According to PBEsol ΔSCF on r2SCAN+rVV10 geometries, a surface O atom (bonded to 3 Hf; 3.2 Å below the adsorbate-free surface's top heavy atom; one of 3 alike) beside intact adsorbed HfCp(NMe2)3 on fluorinated monoclinic HfO2(-111), with 18.3 F per nm² (coverage 0.76 per nm²) (remark: its lab check passed, but had no case like this; the surface is metastable, as it has a lower form; a bond of the surface opens) has a core-level O 1s binding energy (from the vacuum level of the adsorbate-free surface, calibrated to one measured line) of 537.54 eV and a core-level O 1s binding-energy shift (relative to the substrate's own line) of -0.29 eV.